Formula & Symmetry & Functional & Electronic density of states N(E_F) with SO coupling [per eV per atom] \\
\hline
MgPdSn2 & #11 & r²SCAN & 0.31 \\